Calculated properties

At the r2SCAN level, AlAuLa (P-6m2, no. 187) shows a Fermi-level DOS including spin-orbit effects of 0.55 per eV per atom.

According to r2SCAN, Al11IrMg17 (Cm, no. 8) has a Fermi-level DOS including spin-orbit effects of 0.32 per eV per atom and a spin-orbit-corrected cohesive energy E_coh of 2.67 eV per atom.

According to r2SCAN, YbSn3 (Pm-3m) has a Fermi-level DOS including spin-orbit effects of 0.38 per eV per atom.

According to r2SCAN, Sn4AuCu3Sr2 (P-4m2, no. 115) has a Fermi-level DOS including spin-orbit effects of 0.37 per eV per atom.

According to r2SCAN, Mo2W3Nb3 (Immm, no. 71) has a Fermi-level DOS including spin-orbit effects of 0.45 per eV per atom.

According to r2SCAN, BiAuMg3 (P2_1/m, no. 11) has a Fermi-level DOS including spin-orbit effects of 0.30 per eV per atom.

At the r2SCAN level, CsCl-type CaTl (Pm-3m) shows a Fermi-level DOS including spin-orbit effects of 0.46 per eV per atom.

According to r²SCAN+rVV10, Ag2ICl2 (Immm, no. 71) has a Fermi-level DOS including spin-orbit effects of 0.40 per eV per atom.